A zirconium dopant on an aluminum site in α-alumina (space group R-3c, #167) (charge 0, spin 1/2, about C1 symmetry, nucleus: Al with 6 O at 1.84 to 1.97 Å, 3.57 Å from the atom with the most spin) was studied in r2SCAN on HSE06 geometries (remark: the isotropic part lacks core polarization), where its a_iso(²⁷Al) equals 4.43 MHz and its ²⁷Al dipolar hyperfine coupling b (A∥ = a_iso + 2b) equals 0.56 MHz.